Simulation summary

## Cs4KCuO2Se in P4/mmm, No. 123, substitutional I on the Se site (ISe), 1 in 4
r2SCAN results
lattice constant a: 5.983 Å
lattice constant c: 8.792 Å
mean distance from the doped site to its 12 nearest neighbours: 4.116 Å
change in volume per atom: 1.606 %

## YFe2Ge2 in I4/mmm, No. 139, substitutional As on the Ge site (AsGe), 25% As
HISS results
remark: doubtful: the cells may be in different spin or electronic states, so their differences needn't come from the stated change
density of states within about 0.4 eV of the Fermi level: 0.291 states/eV per atom
spin polarisation near the Fermi level: -11.64 %
net spin moment of the cell: 9.112 μB
largest spin moment on one atom: 2.402 μB

## Cu2ZnSiS4 in Pmn21, No. 31, substitutional Ga on the Zn site (GaZn), 1 in 4
PBEsol results
remark: doubtful: the moment doesn't fit the electron count, so bands are partly filled on this k-mesh
net spin moment of the cell: 0.679 μB
largest spin moment on one atom: 0.148 μB

## BaCu2O2 in I41/amd, No. 141
PBEsol results
remark: doubtful: it relaxed to a cell whose proportions differ from the given one's by over 8%
computed widest gap near the Fermi level: 1.234 eV
computed gap between filled and empty levels: 1.234 eV

## Sb6STe8, neutral S-on-Sb antisite defect (SSb) (site 3 of 3) in a sheet, 30-atom cell, from the pure elements
LDA results
remark: doubtful: it includes the strain energy of another functional's geometry
formation energy: 1.61 eV

## Pt2AgZn2 in P4/mbm, (101) surface, 10.5 Å film
r2SCAN+SOC results
computed band gap: 0.00 eV

## InCoF6 in R-3, Zn substituting for In, 1 in 4
MS-PBEl results
spin polarisation near the Fermi level: -14.81 %
net spin moment of the cell: 15.85 μB
largest spin moment on one atom: 3.285 μB

## Sc2Zr2Ti3MnP4 in Cmm2, No. 35
SevenNet-l3i5 (machine-learned potential) results
highest zone-centre vibration of the computed cell: 396.8 cm⁻¹
energy of mixing from Sc2Zr3Ti3P4 and Sc2Ti3Mn3P4 in the Pmm2 structure: 6.610 meV/atom

## CrMn2Si in P4/mmm, No. 123
r2SCAN results
elastic constant C13: 190.2 GPa
elastic constant C33: 501.9 GPa
elastic constant C44: 141.3 GPa
Poisson's ratio (Hill average): 0.280
longitudinal speed of sound in a polycrystal: 8.047 km/s
transverse speed of sound in a polycrystal: 4.449 km/s

## Zr3GeSi in Cmmm, No. 65
PBEsol results
formation energy: -0.93 eV/atom

## FePt2Zn in P4/mmm, No. 123, substitutional Cr on the Fe site (CrFe), 1 in 8
r2SCAN results
density of states within about 0.4 eV of the Fermi level: 0.464 states/eV per atom
spin polarisation near the Fermi level: -27.49 %
net spin moment of the cell: 29.28 μB
largest spin moment on one atom: 3.382 μB

## KCuSe in P63/mmc, No. 194, substitutional As on the Se site (AsSe), 1 in 8
AM05 results
computed gap between filled and empty levels: 0.000 eV

## Ti2As, (001) thin film, about 14 Å thick, with Zr for the outermost Ti
LDA results
density of states within about 0.2 eV of the Fermi level: 1.009 states/eV per atom

## Mg3Au2Zn2 in Cmmm, No. 65, neutral Au vacancy (VAu), 28-atom cell
r2SCAN results
density of states within about 0.4 eV of the Fermi level: 0.274 states/eV per atom

## Mg2Rh3Ge2 in R-3m, No. 166
PET-MAD-S 1.6 (machine-learned potential) results
lowest optical phonon at the zone centre (negative if imaginary): 103.0 cm⁻¹

## Li2AgAsS4 in I-42m
GAM results
mean electronic relative permittivity: 5.009
long-wavelength refractive index (mean over directions): 2.238
birefringence (extraordinary less ordinary index): -0.126